Calculated properties

| Compound | Space group | Functional | Remark | Result | observed |
|---|---|---|---|---|---|
| Al2Se3 | Pnma | hybrid DFT (HSE06) | - | theoretical minimum vertical gap between the valence and conduction bands 2.28 eV | Al2Se3 (defect wurtzite, P63mc): band gap = 3.1 eV (300 K) |
| D019 Mn3Ga | - | DFT (r2SCAN) | - | magnetic moment per atom 0.96 μB/atom | saturation moment per atom = 0.015 μB (Ni3Sn type (D0_19), 0 K, from saturation magnetization) |
| cubic IrAsTe | P2_13 | r2SCAN+D4 | - | theoretical band gap 1.06 eV | - |
| cubic Mn2Co6H | Fm-3m | DFT (r2SCAN) | - | magnetic moment per atom 1.96 μB/atom | - |
| Y7Fe6Co16 | Fm-3m | DFT (r2SCAN) | - | magnetic moment per atom 1.23 μB/atom | - |
| CsReH8 | C2/m | DFT (r2SCAN) | - | H Bader charge -0.26 e | - |
| monoclinic Mg2Mn2CrO8 | Cm | r2SCAN+U | the magnetic order is undecided | magnetic moment per atom 0.62 μB/atom | - |
| rhombohedral Li3N (trilithium nitride) | R3m | DFT (r2SCAN) | - | theoretical band gap 2.29 eV | Li3N (P6/mmm): band gap = 2.2 eV (300 K) |